{"compound": "bare Ir(111)", "system": "Cl atom (bonded to 3 Ir of the surface; one of 2 alike) of the adsorbed product of the step MoO2Cl* → MoO2* + Cl* (earlier: MoO2Cl2 dissociates at its bond to Cl), coverage 0.98 per nm²", "method": "r²SCAN on r²SCAN+rVV10 geometries", "remark": "the product may have lower forms", "Bader charge of Cl (ground state) [e]": -0.34, "Bader charge of Cl (with the core hole, counting its charge) [e]": 0.02, "adsorbate's gain of Bader electrons with the core hole (which overstates the charge transfer)": 0.68}
{"compound": "clean Si(100)-p(2×2) surface with asymmetric dimers", "system": "Cl atom (bonded to Si of the surface) of reacted TaCl5 (split into Cl4Ta (on Si) and Cl (on Si)), θ = 0.85 nm⁻²", "method": "r²SCAN on r²SCAN+rVV10 geometries", "remark": "other products may be lower", "Bader charge of Cl (ground state) [e]": -0.75, "Bader charge of Cl (with the core hole, counting its charge) [e]": -0.04, "adsorbate's gain of Bader electrons with the core hole (which overstates the charge transfer)": 0.18}
{"compound": "hydroxyl-covered monoclinic ZrO2(-111) with a bridging OH density of 4.5 × 10¹⁴ cm⁻²", "system": "Cl atom (in Cl2HSi; bonded to Si, and to Zr of the surface) of reacted SiHCl3 (split into Cl2HSi (on O and Zr) and Cl (on Zr)), θ = 0.75 nm⁻²", "method": "r²SCAN on r²SCAN+rVV10 geometries", "remark": "other products may be lower", "Bader charge of Cl (ground state) [e]": -0.76, "Bader charge of Cl (with the core hole, counting its charge) [e]": -0.02, "adsorbate's gain of Bader electrons with the core hole (which overstates the charge transfer)": 0.19}
{"compound": "clean (010) face of orthorhombic NiSi (Pnma, shortest axis b)", "system": "Cl atom (bonded to Mo, and to Si of the surface) of intact adsorbed MoO2Cl2, θ = 0.89 nm⁻²", "method": "r²SCAN on r²SCAN+rVV10 geometries", "remark": "the thin slab distorts; the surface is metastable, as it has a lower form", "Bader charge of Cl (ground state) [e]": -0.70, "Bader charge of Cl (with the core hole, counting its charge) [e]": -0.08, "adsorbate's gain of Bader electrons with the core hole (which overstates the charge transfer)": 0.52}
{"compound": "Mo(110) slab with a p(2×1) array of O adatoms in threefold-coordinated hollows (½ monolayer)", "system": "Cl atom (in Cl4Mo; bonded to Mo, and to 3 Mo of the surface) of reacted MoCl5 (split into Cl4Mo (on Mo and O) and Cl (on Mo)), θ = 0.89 nm⁻²", "method": "r²SCAN on r²SCAN+rVV10 geometries", "remark": "other products may be lower", "Bader charge of Cl (ground state) [e]": -0.59, "Bader charge of Cl (with the core hole, counting its charge) [e]": -0.05, "adsorbate's gain of Bader electrons with the core hole (which overstates the charge transfer)": 0.61}
{"compound": "amorphous Al2O3 with 7.2 OH per nm²", "system": "Cl atom (bonded to Al; accepting an H bond from O; one of 2 alike) of intact adsorbed AlMeCl2, coverage 0.90 per nm²", "method": "r²SCAN on r²SCAN+rVV10 geometries", "remark": "one small patch, and a learned potential made the glass; the surface is metastable, as it has a lower form", "Bader charge of Cl (ground state) [e]": -0.81, "Bader charge of Cl (with the core hole, counting its charge) [e]": 0.01, "adsorbate's gain of Bader electrons with the core hole (which overstates the charge transfer)": 0.10, "range of the initial-state Cl 2p3/2 shifts over the like atoms (highest less lowest) [eV]": 0.08}
{"compound": "pristine surface of amorphous InGaZnO4", "system": "Cl atom (bonded to B, and to Zn of the surface) of intact adsorbed BCl3, θ = 0.86 nm⁻²", "method": "r²SCAN on r²SCAN+rVV10 geometries", "remark": "one small patch, and a learned potential made the glass; partly dissociated, with a bond stretched by over 18%; at best metastable, as a reacted form is lower", "Bader charge of Cl (ground state) [e]": -0.68, "Bader charge of Cl (with the core hole, counting its charge) [e]": 0.00, "adsorbate's gain of Bader electrons with the core hole (which overstates the charge transfer)": 0.19}
{"compound": "bare (0001)-oriented slab of hexagonal La2O3", "system": "Cl atom (in Cl3Hf; bonded to Hf, and to La of the surface) of the adsorbed product of the step HfCl4 → HfCl3* + Cl*, θ = 0.83 nm⁻²", "method": "r²SCAN on r²SCAN+rVV10 geometries", "remark": "the product may have lower forms; a little less sure, as it converged slowly", "Bader charge of Cl (with the core hole, counting its charge) [e]": 0.04, "adsorbate's gain of Bader electrons with the core hole (which overstates the charge transfer)": 0.21}
{"compound": "bare (010) β-Ga2O3", "system": "Cl atom (bonded to 2 Ga of the surface) of the adsorbed product of the step HfCl4 → HfCl3* + Cl*, θ = 0.73 nm⁻²", "method": "r²SCAN on r²SCAN+rVV10 geometries", "remark": "the surface is metastable, as it has a lower form; the product may have lower forms", "Bader charge of Cl (ground state) [e]": -0.55, "Bader charge of Cl (with the core hole, counting its charge) [e]": 0.09, "adsorbate's gain of Bader electrons with the core hole (which overstates the charge transfer)": 0.31}
{"compound": "β-Si3N4(0001) with 6.0 NH2 and 6.0 NH per nm²", "system": "Cl atom (in Cl4Si2; bonded to Si; Cl-Si 2.17 Å) of the adsorbed product of the step N-H* + N-Si(SiCl3)Cl2* → (N)2Si(SiCl3)Cl* + HCl (earlier: Si2Cl6 binds at N-H and loses Cl as HCl; SiCl3 = trichlorosilyl), coverage 0.67 per nm²", "method": "r²SCAN on r²SCAN+rVV10 geometries", "remark": "the product may have lower forms", "Bader charge of Cl (ground state) [e]": -0.76, "Bader charge of Cl (with the core hole, counting its charge) [e]": 0.00, "adsorbate's gain of Bader electrons with the core hole (which overstates the charge transfer)": 0.16}
{"compound": "0.25 ML O(hcp)/Ru(0001)-(2×2)", "system": "Cl atom (in ClHSi; bonded to Si, and to Ru of the surface) of reacted SiH2Cl2 (split into ClHSi (on O and Ru), H (on Ru) and Cl (on Ru)), θ = 0.99 nm⁻²", "method": "r²SCAN on r²SCAN+rVV10 geometries", "remark": "other products may be lower", "Bader charge of Cl (ground state) [e]": -0.67, "Bader charge of Cl (with the core hole, counting its charge) [e]": -0.06, "adsorbate's gain of Bader electrons with the core hole (which overstates the charge transfer)": 0.64}
{"compound": "bare RuAl(110)", "system": "Cl atom (bonded to W, and to Ru of the surface; Cl-W 2.42 Å, Cl-surface Ru 2.44 Å) of intact adsorbed WOCl4, coverage 1.00 per nm²", "method": "r²SCAN on r²SCAN+rVV10 geometries", "remark": "at best metastable, as a reacted form is lower", "Bader charge of Cl (ground state) [e]": -0.53, "Bader charge of Cl (with the core hole, counting its charge) [e]": -0.03, "adsorbate's gain of Bader electrons with the core hole (which overstates the charge transfer)": 0.69}
{"compound": "gaseous niobium pentachloride (NbCl5)", "system": "Cl atom (bonded to Nb; Cl-Nb 2.27 Å; one of 3 alike), free molecule", "method": "r²SCAN on r²SCAN+rVV10 geometries", "Bader charge of Cl (ground state) [e]": -0.46, "Bader charge of Cl (with the core hole, counting its charge) [e]": 0.13}
{"compound": "(2×1)-reconstructed Ge(100) surface with each dimer atom capped by one Cl", "system": "surface Cl atom (bonded to Ge; level with the surface's top heavy atom; one of 8 alike)", "method": "r²SCAN on r²SCAN+rVV10 geometries", "Bader charge of Cl (ground state) [e]": -0.50, "Bader charge of Cl (with the core hole, counting its charge) [e]": 0.10}
{"compound": "(101) face of alpha-cristobalite SiO2 carrying 4.9 hydroxyls per square nanometre as single silanols", "system": "Cl atom (in Cl3HTa; bonded to Ta; Cl-Ta 2.35 Å; one of 2 alike) of the adsorbed product of the step O-TaCl4* + SiH4 → O-TaHCl3* + SiH3Cl (earlier: TaCl5 binds at O-H and loses Cl as HCl), θ = 0.61 nm⁻²", "method": "r²SCAN on r²SCAN+rVV10 geometries", "remark": "the product may have lower forms", "Bader charge of Cl (ground state) [e]": -0.57, "Bader charge of Cl (with the core hole, counting its charge) [e]": 0.09, "adsorbate's gain of Bader electrons with the core hole (which overstates the charge transfer)": 0.19, "range of the initial-state Cl 2p3/2 shifts over the like atoms (highest less lowest) [eV]": 0.28}
{"compound": "AlN(10-10) with one NH2 adsorbed at each top-layer Al site and one H at each top-layer N site", "system": "Cl atom (in CH3AlCl; bonded to Al; accepting 3 H bonds from N) of the adsorbed product of the step N-H* + AlMe2Cl → N-AlMeCl* + CH4, θ = 1.08 nm⁻²", "method": "r²SCAN on r²SCAN+rVV10 geometries", "remark": "the product may have lower forms", "Bader charge of Cl (ground state) [e]": -0.82, "Bader charge of Cl (with the core hole, counting its charge) [e]": -0.01, "adsorbate's gain of Bader electrons with the core hole (which overstates the charge transfer)": 0.17}
{"compound": "bare (100) face of MgO", "system": "Cl atom (bonded to Mo) of intact adsorbed MoO2Cl2, θ = 0.71 nm⁻²", "method": "r²SCAN on r²SCAN+rVV10 geometries", "remark": "a bond of the surface opens", "Bader charge of Cl (ground state) [e]": -0.51}
{"compound": "bare Pt(111) surface", "system": "Cl atom (bonded to 3 Pt of the surface) of reacted SiMe3Cl (split into C3H9Si (on Pt) and Cl (on Pt)), θ = 0.94 nm⁻²", "method": "r²SCAN on r²SCAN+rVV10 geometries", "remark": "other products may be lower", "Bader charge of Cl (ground state) [e]": -0.33, "Bader charge of Cl (with the core hole, counting its charge) [e]": 0.02, "adsorbate's gain of Bader electrons with the core hole (which overstates the charge transfer)": 0.67}
{"compound": "bare m-HfO2(-111) surface", "system": "Cl atom (bonded to B) of intact adsorbed BCl3, θ = 0.76 nm⁻²", "method": "r²SCAN on r²SCAN+rVV10 geometries", "Bader charge of Cl (ground state) [e]": -0.72, "Bader charge of Cl (with the core hole, counting its charge) [e]": 0.05, "adsorbate's gain of Bader electrons with the core hole (which overstates the charge transfer)": 0.15}
{"compound": "bare TiN(100)", "system": "Cl atom (bonded to Al, and to Ti of the surface) of intact adsorbed AlMe2Cl, coverage 0.86 per nm²", "method": "r²SCAN on r²SCAN+rVV10 geometries", "Bader charge of Cl (ground state) [e]": -0.82}
{"compound": "bare (110) face of NiAl", "system": "Cl atom (bonded to Al and 2 Ni of the surface) of reacted SiHCl3 (split into Cl2HSi (on Ni) and Cl (on Al and Ni)), θ = 1.08 nm⁻²", "method": "r²SCAN on r²SCAN+rVV10 geometries", "remark": "other products may be lower", "Bader charge of Cl (ground state) [e]": -0.71, "Bader charge of Cl (with the core hole, counting its charge) [e]": -0.13, "adsorbate's gain of Bader electrons with the core hole (which overstates the charge transfer)": 0.49}
{"compound": "scandium trialuminide", "space_group": "Pm-3m, No. 221", "system": "chlorine trapped by the aluminum vacancy, Cl coordinated by 8 Al and 4 Sc", "method": "DFT-r2SCAN", "Bader charge of Cl [e]": -1.01, "Bader volume of Cl [Å³]": 21.0}